Computed values

Hf0.5Zr0.5O2 in space group Pca2₁ (No. 29) ((101)-oriented film at -1% epitaxial strain, biaxial, one Hf16Zr16O64 special quasirandom structure, uniform switching through the Pbcm phase, oxygen ions passing through the cation planes) was studied in r²SCAN+rVV10, where its saddle-point volume per cation site equals 32.57 Å3 and its calculated energy band gap (at the transition state) equals 4.68 eV.
Within r²SCAN+rVV10//rev-vdW-DF2, SiH3N(CH3)2 adsorbed on Si-terminated TaSi2(10-12) precovered with 7.9 Br per nm² (1.53 nm² cell) (remark: the same calculation in rev-vdW-DF2 missed its lab check on clean surfaces; the surface itself rearranges; an adsorbed state may be short-lived; it may split as it lands; the layer has a lower arrangement that the search missed; may include a further rebuilding of the surface) is found to have an energy of adsorption (negative = exothermic) of -0.41 eV.
a lone Ir adatom at a square-microfaceted A step on Au(111) was studied in transition-state theory on RPBE with r²SCAN+rVV10's prefactor (remark: the same calculation in r2SCAN+rVV10 missed its lab check on barriers; the adatom is metastable, as it's lower once it enters or rearranges the surface; the prefactor is assumed, and may be tenfold off; only a scale, as the barrier is under 3 kT), where its push-out rate per path for descending the step at 25 °C equals 2.4e+12 s⁻¹, its push-out rate per path for descending the step at 100 °C equals 2.5e+12 s⁻¹, its push-out rate per path for descending the step at 250 °C equals 2.6e+12 s⁻¹ and its push-out rate per path for descending the step at 400 °C equals 2.7e+12 s⁻¹.
Within RPBE//rev-vdW-DF2, the decomposition of SiH3CH3* to CH3* + SiH3* on the (100) face of CoSi terminated by both cobalt and silicon and carrying 20.5 Co adatoms per square nanometer (lateral cell area: 1.17 nm²) (remark: an adsorbed state may be short-lived; the path may rise further; only an estimate, as no saddle converged; further bonds break past the saddle) is found to have a reverse activation barrier from the separately adsorbed products of 0.60 eV.
An O atom (bonded to 1 In and 2 Ga; 2.72 Å from the defect) at an O vacancy (charge 0; the missing O was bonded to 1 In, 1 Ga and 1 Zn; nearest metals In at 1.8 Å, Ga at 2.0 Å, Zn at 2.2 Å, In at 3.3 Å and In at 3.5 Å) in amorphous oxide with a metal composition of In:Ga:Zn = 2:3:1 was studied in r2SCAN (remark: not checked against measurements; a learned potential made the glass; includes a lasting rearrangement of the glass; with the core hole its sign may differ), where its initial-state chemical shift of the O 1s binding energy from its mean in the defect-free film equals -0.16 eV and its initial-state O 1s core-level shift (CLS) from the same atom's binding energy in the pristine structure equals -0.20 eV.
Within LAK on r²SCAN geometries, an O atom (bonded to 2 In and 1 Ga; 2.88 Å from the defect) at an O vacancy holding two H (charge 0; as two H on metals; the missing O was bonded to 2 In and 2 Ga; nearest metals Ga at 2.2 Å, Ga at 2.2 Å, In at 2.3 Å, In at 2.8 Å and In at 3.4 Å) in amorphous indium-gallium oxide (1:1 In:Ga) (remark: such values missed their lab check; a learned potential made the glass) is found to have a ¹⁷O QCC (C_Q) of 5.73 MHz.
Within ωB97M-V/SMD//B3LYP-D4 with 12 explicit outer waters, the aqueous-phase conversion of [Mg(C2H7O7P2)(H2O)4]⁺ to [Mg(C2H6O7P2)(H2O)4] with release of H⁺ (ligand, in any protonation state: 1-hydroxyethane-1,1-diphosphonate) (remark: this method missed its lab check; the method's mean absolute error on like measurements is 1.6 log units) is found to have a −log Ka at 25 °C of -1.9 and a standard reaction free energy ΔG° at 25 °C of -10.7 kJ mol⁻¹.
A rhenium-for-strontium substitution in cubic strontium titanate (Pm-3m) was studied in DD-RSH-CAM (remark: a further charge may be stable), where its maximum stable charge state equals 5 e and its lowest stable charge state equals 0.00 e.
A defect pair of an yttrium-for-aluminum substitution and a zinc-for-aluminum substitution in sapphire (alumina) (charge +2, spin 3/2, about C1 symmetry, nucleus: O with 2 Al at 1.89 to 1.90 Å, 1 Zn at 2.05 Å and 1 Y at 2.12 Å, 2.61 Å from the atom with the most spin) was studied in DD-PBE0 on HSE06 geometries (remark: the ground state is unsure), where its isotropic hyperfine interaction with the oxygen-17 nucleus equals -19.0 MHz, its ¹⁷O anisotropic hfi parameter (A∥ − a)/2 equals -10.4 MHz and its ∫(ρ↑ − ρ↓) dV over the atom's Voronoi cell equals 0.200 electrons.
Within r2SCAN, an O atom (bonded to 1 In, 1 Ga and 1 Zn; 3.77 Å from the defect) at an O vacancy holding one H (charge -1; as H on metal; the missing O was bonded to 2 In and 2 Zn; nearest metals Zn at 2.0 Å, In at 2.0 Å, Zn at 2.2 Å, In at 2.4 Å and Zn at 3.1 Å) in amorphous oxide with a metal composition of In:Ga:Zn = 5:1:6 (remark: such values missed their lab check; a learned potential made the glass; it may ionize in a larger cell; metals trap two of the electrons, and in HSE06 such forms are almost never as stable as charge +1) is found to have a ¹⁷O QCC (C_Q) of 5.03 MHz and an asymmetry parameter η of the electric field gradient tensor of 0.34.
Within optB88-vdW//rev-vdW-DF2, breakdown of Mo(PF3)6* into Mo(PF3)5* and PF3* on an Mo(110) surface carrying a preadsorbed I layer of 3.4 atoms per nm² (lateral cell area: 1.75 nm²) (remark: the same calculation in rev-vdW-DF2 missed its lab check on clean surfaces' barriers; a ligand is bound by another atom than usual; the barrier may be too high, as the path starts above the reactants' lowest state; only an estimate, as no saddle converged) is found to have an activation energy from the adsorbed reactant of 1.83 eV.
Within HSE06, a defect pair of a sodium-for-copper substitution and a vacant copper site in cuprite cuprous oxide (minimum-energy configuration at every charge state) (remark: not checked against measurements) is found to have a formation enthalpy change ΔHf of the defect (q = -1, EF = E_VBM) at -1.5% hydrostatic volumetric strain of -74 meV, a formation enthalpy change ΔHf of the defect (q = -1, EF = E_VBM) at +1.5% hydrostatic volumetric strain of 43 meV, a strain-induced change in formation energy of the defect in charge state -1 with the Fermi level at the valence band maximum, most favourable orientation, (001) biaxial strain of -2% of -170 meV, a strain-induced change in formation energy of the defect in charge state -1 with the Fermi level at the valence band maximum, most favourable orientation, (001) biaxial strain of +2% of -119 meV, a strain-induced shift in formation energy for the lowest-energy defect orientation, uniaxial stress along [110], -1% strain, q = -1, EF = E_VBM of -68 meV and a strain-induced shift in formation energy for the lowest-energy defect orientation, uniaxial stress along [110], +1% strain, q = -1, EF = E_VBM of -26 meV.
Within binary-encounter-Bethe (BEB) theory on G0W0 levels//ωB97X-D3(BJ), gaseous Ru(CNMe) (name: (methyl isocyanide)ruthenium) (remark: not checked against measurements) is found to have an electron-impact ionisation rate coefficient for Maxwellian electrons at kT = 2 eV of 3e-15 m³/s, an electron-impact ionisation rate coefficient for Maxwellian electrons at kT = 3 eV of 1.3e-14 m³/s, an electron-impact ionisation rate coefficient for Maxwellian electrons at kT = 5 eV of 4.8e-14 m³/s and an electron-impact ionisation rate coefficient for Maxwellian electrons at kT = 10 eV of 1.7e-13 m³/s.
Within PBEsol on HSE06 geometries, W on Ga's site in wurtzite GaN (P63mc) (charge +1, spin 1, about C3v symmetry, nucleus: Ga with 4 N at 1.93 to 1.98 Å, 3.24 Å from the atom with the most spin, mean of 6 alike) is found to have a ⁶⁹Ga quadrupolar coupling constant CQ of 13.6 MHz and a ∫(ρ↑ − ρ↓) dV over the atom's Voronoi cell of 0.017 electrons.
Within rev-vdW-DF2, Ni(PF3)4 adsorbed on Al/Ni-terminated NiAl(110) precovered with 4.9 C2H5 per nm² (1.64 nm² cell) (remark: this method missed its lab check on clean surfaces) is found to have an energy of adsorption (negative = exothermic) of -0.48 eV and a shift in adsorption energy vs. the clean surface (positive if weaker) of -0.03 eV.
Within DD-r²SCAN, a defect pair of a sulfur-for-arsenic substitution and interstitial hydrogen in CuAu-type GaInAs2 (ordered alloy, lowest-energy configuration for each charge state) (remark: the pair may not be bound; not checked against measurements) is found to have a trace of the relaxation volume tensor for q = +2, EF at the VBM of 14.6 Å3, a relaxation volume for q = +2, EF at the CBM of 46.5 Å3, a rate of change of the formation energy with equibiaxial tensile strain in (001), charge +2, Fermi level at the top of the valence band of -146 meV/%, a min. dE_f/dε over orientations (uniaxial stress ∥ [100], tetragonal cell, tensile ε > 0, q = +2, EF = E_VBM) of -97 meV/% and a max. dE_f/dε over orientations (uniaxial stress ∥ [100], tetragonal cell, tensile ε > 0, q = +2, EF = E_VBM) of -47 meV/%.